Computed values

Formula	System	Theory	⁷³Ge quadrupolar coupling constant [MHz]	Site spin magnetisation (Voronoi-cell integration) [electrons]
gallium(III) nitride (GaN)	Fe-for-Ga substitution complexed with a Ge-for-Ga substitution, charge +1, spin 5/2, about Cs symmetry, nucleus: Ge with 4 N at 1.88 Å, part of the defect, 3.2 Å from the atom with the most spin	DD-PBE0 on HSE06 geometries	-2.36	0.009